{"formula": "reaction Ni(dmap)2(g) + 2/3 Si3H8(g) → NiSi2(s) + CH3N(CH3)CH2C(CH3)O(g) + CH3CHCH2(g) + CH3NCH2(g) + 8/3 H2(g) + H2O(g)", "case": "dmap: 1-dimethylamino-2-propoxide", "xc": "ωB97M-V with measured sublimation enthalpies and rev-vdW-DF2's formation energy of the solid", "remark": "this method missed its lab check", "reaction enthalpy ΔH at T = 298 K [eV]": -0.45}
{"formula": "α-cristobalite SiO2(101) with 4.9 single silanols per nm²", "case": "C atom (in a molecule with no bond to the surface; bonded to 3 H and Si; one of 6 alike) of intact adsorbed SiMe3(NHSiMe3), coverage 0.61 per nm²", "xc": "HSE06 ΔSCF on r2SCAN+rVV10 geometries", "remark": "not checked against measurements", "core-level C 1s binding-energy shift (relative to C bonded to 3 H and Si in gaseous SiMe3(NHSiMe3)) [eV]": -0.18}
{"formula": "low-density a-InGaZnO4 model with ρ = 5.53 g·cm⁻³", "case": "O atom (of a hydroxyl; neighbours In at 2.26 Å (which has 6 O), In at 2.30 Å (6 O), In at 2.46 Å (6 O); H at 0.970 Å; 0.97 Å from the defect) at interstitial H (charge -1; as a hydroxyl; nearest metals In at 2.5 Å, In at 2.7 Å, Zn at 2.7 Å, In at 2.7 Å and In at 2.9 Å)", "xc": "r²SCAN", "remark": "not checked against measurements; a learned potential made the glass; metals trap two of the electrons, and in HSE06 such forms are almost never as stable as charge +1; includes a lasting rearrangement of the glass; without the cell's charged background, about 0.2 eV higher per unit of positive charge; with the core hole its sign may differ", "initial-state ΔBE(O 1s) vs. the O mean in the defect-free film [eV]": 0.29, "initial-state O 1s core-level binding energy shift relative to the same atom in the defect-free structure [eV]": 0.20}
{"formula": "monoclinic P21/c ZrO2 with 6.25% cation-site Y doping and 1.56% of O sites vacant for charge compensation", "case": "polar-phase (001) in-plane lattice, ε∥ = +1%, this phase in its lowest-energy epitaxial orientation, single quasirandom Zr30Y2O63 supercell", "xc": "GGA-PBEsol", "remark": "not checked against measurements", "shortest lattice parameter of the pseudocubic cell [Å]": 5.116, "pseudocubic lattice parameter bpc, with apc ≤ bpc ≤ cpc [Å]": 5.273, "maximum pseudocubic lattice parameter [Å]": 5.318}
{"formula": "3C-SiC", "sg": "F-43m", "case": "Rh on Si's site, in its lowest form at each charge", "xc": "DD-r2SCAN", "remark": "the spin is unsure; not checked against measurements", "Ω_rel for q = -1 with EF at the valence-band maximum [Å3]": 6.3, "relaxation volume ΔV_rel of the -1 charge state, Fermi energy at the conduction band edge [Å3]": 6.6, "minimum dE_f/dε over defect orientations for biaxial tensile strain in the (001) plane, q = -1, EF at the VBM [meV/%]": -192, "max. slope of formation energy vs. (001) biaxial tensile strain across orientational variants of the defect, q = -1, EF = VBM [meV/%]": -89, "rate of change of the formation energy with uniaxial-stress tensile strain along [110], q = -1, Fermi energy at the valence band edge, lowest value over orientations [meV/%]": -102, "maximum strain derivative of the defect formation energy over orientations, uniaxial tension along [110], charge state -1, Fermi level at the VBM [meV/%]": -47}
{"formula": "solid Al(C2H6Se)Cl3 (C2H6Se has SMILES C[Se]C)", "case": "molecular crystal, space group Pbcm, 4 formula units per primitive cell", "xc": "rev-vdW-DF2", "average aluminum–chlorine bond length [Å]": 2.140, "average aluminum–selenium bond length [Å]": 2.516, "shortest intermolecular d(Cl···H) [Å]": 2.77, "shortest intermolecular d(Cl···C) [Å]": 3.51, "shortest nonbonded Cl...Cl distance between molecules [Å]": 3.59, "shortest intermolecular d(Se···Al) [Å]": 3.99}
{"formula": "Al8Mo3", "sg": "C2/m", "case": "Mo-rich by 0.2 at.%, β = 101°", "xc": "RPBE + dilute-defect thermodynamics", "remark": "the same calculation in r2SCAN missed its lab check on diffusion in compounds; a lower path may exist", "total effective barrier to diffusion via V_Mo in the a direction at 300 °C, formation and migration included [eV]": 6.82, "Arrhenius activation energy of Da for the Al antisite-vacancy pair at 300 °C, including defect formation and migration [eV]": 11.07, "Arrhenius activation energy of Da for the Mo antisite-vacancy pair at 300 °C, including defect formation and migration [eV]": 2.63, "effective activation energy for divacancy-mediated diffusion along the a axis at 300 °C (formation + migration) [eV]": 6.99, "Q_eff (E_f + Em) for diffusion via Mo interstitials, ∥ a, 300 °C [eV]": 4.68}
{"formula": "adsorbed SiBr on Mo(110)", "xc": "rev-vdW-DF2", "closest Si(ads)–Mo(surf) contact [Å]": 2.45, "adsorbate Si–Br bond length [Å]": 2.24}
{"formula": "gaseous Re(OH)4", "case": "name: tetrahydroxorhenium", "xc": "PBE0-D3(BJ)//ωB97X-D3(BJ)", "remark": "not checked against measurements", "vertical ionization energy [eV]": 8.49, "AIE [eV]": 6.99, "vertical electron affinity [eV]": 1.04}
{"formula": "Si(100)-(2×1) with two H atoms per dimer, one at each end", "case": "C atom (in C4H13N2Si; bonded to 3 H and N; one of 4 alike) of the adsorbed product of the step Si-H* + SiH(NMe2)3 → Si-SiH(NMe2)2* + HNMe2, surface coverage 0.85 nm⁻²", "xc": "r2SCAN ΔSCF on r2SCAN+rVV10 geometries", "remark": "its lab check passed, but had no case like this; the product may have lower forms", "binding energy Eb of the carbon 1s level with respect to the vacuum level of the surface without adsorbates (calibrated to one measured line) [eV]": 290.06}
{"formula": "otherwise adsorbate-free Si(001)-(2×1) slab containing rebonded SB steps", "case": "reaction CH3* + H* → CH4(g) (recombinative desorption) at two neighbouring rebonded atoms at a step's foot (Si-CH3 and Ge-H), lateral cell area of 4.73 nm²", "xc": "transition-state theory on rev-vdW-DF2//r2SCAN+rVV10", "remark": "r2SCAN+rVV10 missed its lab check on barriers; its electronic state is in doubt; the steps were kept buckled, though a level form with spins is lower in some methods", "common logarithm of the reaction rate constant over the barrier (s⁻¹) at T = 400 °C": -4.7, "common logarithm of the reaction rate constant over the barrier (s⁻¹) at T = 600 °C": -0.6, "common logarithm of the reaction rate constant over the barrier (s⁻¹) at T = 800 °C": 2.0, "common logarithm of the reaction rate constant over the barrier (s⁻¹) at T = 1000 °C": 3.8}
{"formula": "surface reaction CH2C(ads) + O(ads) → CHC(ads) + OH(ads) on Cu(111)", "xc": "RPBE//rev-vdW-DF2", "remark": "not checked against measurements", "ΔE of reaction with adsorbates at infinite separation [eV]": -0.07}
{"formula": "AlN(0001) with θ(NH2) = 0.75 and θ(NH3) = 0.25 per top-layer Al atom", "case": "tetrakis(dimethylamido)molybdenum adsorbed, slab cell with a surface area of 1.00 nm²", "xc": "optB88-vdW//r2SCAN+rVV10", "remark": "not checked against measurements; the polar slab has an unscreened field", "E_ads of the molecule (negative = bound) [eV]": -0.85}
{"formula": "pristine W(110)", "case": "reaction Hf(OiPr)4 → C12H27HfO4* + H* (by C-H scission; Hf(OiPr)4 = tetraisopropoxohafnium) at a full inhibitor layer of butanethiol (bound by BuSH → C4H9* + S* + ½ H2; 2.7 per nm²), less one molecule per cell,, cell footprint 1.48 nm², gas pressure set to 10 Pa", "xc": "transition-state theory on optB88-vdW//r2SCAN+rVV10", "remark": "not checked against measurements; a higher saddle may lie on the way; an unconfirmed saddle; assumes that the H is carried off; no path to this product was searched; the inhibitors move aside, over an unknown barrier; with estimated vibrations", "log10(r_net / s⁻¹) per site at 150 °C, competing reactions neglected": -1.8, "log10(r_net / s⁻¹) per site at 250 °C, competing reactions neglected": 0.9, "log10(r_net / s⁻¹) per site at 350 °C, competing reactions neglected": 2.3}
{"formula": "wurtzite-structure AlN containing 6.25 at.% magnesium and 2.08 at.% molybdenum relative to total cations", "case": "cell and ions relaxed to zero stress, one Al44Mg3MoN48 SQS cell, single ferroelectric domain", "xc": "GGA-PBEsol", "remark": "the same calculation in r2SCAN+rVV10 missed its lab check", "piezoelectric charge constant d33 [pm/V]": 7.8, "piezoelectric charge constant d31 [pm/V]": -3.0, "piezoelectric charge constant d15 [pm/V]": -3.1, "effective thin-film piezoelectric constant d33,f, clamped in plane, along c [pm/V]": 5.68}
{"formula": "amorphous HfO2 with 6.7 OH per nm²", "case": "reaction O-H* + Hf(NEtMe)4 → O-Hf(NEtMe)3* + HNEtMe (Hf(NEtMe)4 = tetrakis(ethylmethylamido)hafnium) at a full inhibitor layer of acetylacetone (enol) (bound by Hacac + OH* → C5H7O2* + H2O; 3.3 per nm²), less one molecule per cell,, 1.19 nm² cell", "xc": "HSE06-D3(BJ)//r2SCAN+rVV10", "remark": "not checked against measurements; crowded by its periodic images; one patch of a glass that a learned potential made", "transition-state energy relative to the adsorbed state [eV]": 1.72}
{"formula": "the aqueous cleavage of the Sn-O bond of Sn(OH)3-OSn(OH)3 (a cluster model of SnO2) by HF2⁻ with NH4⁺", "case": "3 further explicit waters, etchant at 1 mol/L, its parts already together, a path on which the metal first binds the new group", "xc": "ωB97M-V/SMD//B3LYP-D4", "remark": "this method missed its lab check; includes the metal's uptake of water; the metal may hold too few waters; forms with a further bridge, which can be much lower, were left out", "electronic energy of the exit-channel complex relative to the separated-reactant asymptote [kJ mol⁻¹]": -185.6}
{"formula": "t-HfO2:Ba (P42/nmc) with 9.38% Ba on the cation sublattice and 4.69% charge-compensating V_O on the O sublattice", "case": "unstressed, disorder represented by a single Hf29Ba3O61 quasirandom cell", "xc": "DFT-LDA", "remark": "not checked against measurements; the tetragonal cell is distorted, and is tetragonal only on average", "shortest lattice parameter of the pseudocubic cell [Å]": 5.092, "pseudocubic lattice parameter bpc, with apc ≤ bpc ≤ cpc [Å]": 5.099, "maximum pseudocubic lattice parameter [Å]": 5.117}
{"formula": "wurtzite Al0.67Sc0.33N with Lu on 12.5% of the cation sites", "case": "stress-free, one quasi-random Al26Sc16Lu6N48 cell", "xc": "r2SCAN+rVV10", "effective coordination number of N": 3.7, "average first-shell bond length of N [Å]": 1.980}
{"formula": "amorphous Si3N4 with surface densities of 4.3 NH2 and 4.3 NH per nm²", "case": "reaction toluidine → C7H8N* + H* (by N-H scission, opening one of the surface's Si-N bonds; toluidine = p-toluidine), cell footprint 1.16 nm², gas pressure set to 10 Pa", "xc": "transition-state theory on rev-vdW-DF2//r2SCAN+rVV10", "remark": "this method missed its lab check on sticking probabilities; its edge-sharing tetrahedra may be unusually reactive; one patch of a glass that a learned potential made; the slab has a lower form", "Arrhenius activation energy at 250 °C, relative to the adsorbed state [eV]": 1.46, "log10[k(250 °C)/s⁻¹] for the adsorbed precursor state reacting": -2.1, "log10 of the reverse rate constant in s⁻¹ at 250 °C": -4.7, "log10 γ (γ = reaction probability per collision) at 250 °C": -13.2}
{"formula": "gaseous BeCl⁻", "case": "anion of: beryllium monochloride", "xc": "ωB97M-V//ωB97X-D3(BJ)", "multiplicity of the most stable spin state": 1}
{"formula": "the gas-phase dissociative electron attachment e⁻ + AlMe2(NMe2) → AlMe(NMe2)⁻ + CH3", "xc": "CCSD(T)//ωB97X-D3(BJ)", "remark": "not checked against measurements", "minimum energy thermochemically required for the reaction at 0 K [eV]": 2.50}
{"formula": "SiO2 on Si0.5Ge0.5(001) strained to Si", "case": "interstitial H (charge -1; 4.5 Å into the amorphous SiO2 from the interface; nearest its centre are H at 0.0 Å, Si at 1.5 Å and O at 2.3 Å) in a stack", "xc": "PBEsol on HSE06 geometries", "remark": "atoms' shifts narrowly missed their lab check; one small model of the interface; the alloy is an ordered stand-in", "defect-induced initial-state Si 2p core-level shift for one atom 3.1 Å from the defect center [eV]": -1.28, "defect-induced O 1s BE shift without final-state effects (one atom 3.1 Å from the defect center, lower signed value of the 2 site types there) [eV]": -0.75, "defect-induced O 1s core-level binding energy shift (initial-state approximation, mean of 2 atoms at 3.1 Å from the defect centre, higher-valued of 2 groups there) [eV]": -0.49, "defect-induced initial-state O 1s core-level shift for one atom 3.3 Å from the defect center [eV]": -0.71, "defect-induced initial-state Si 2p core-level shift for one atom 3.5 Å from the defect center [eV]": -0.49, "defect-induced initial-state O 1s core-level shift for one atom 3.7 Å from the defect center [eV]": -0.38}
{"formula": "Σ37 (610)[001] symmetric tilt grain boundary in CsCl-type RuAl", "xc": "r2SCAN + Landauer transport", "remark": "this method missed its lab check on pure metals' clean boundaries", "resistance–area product (RA) [fΩ m²]": 0.604, "mean electron reflectivity [%]": 43.6, "Landauer conductance per unit area [×10¹⁵ S/m²]": 0.7217}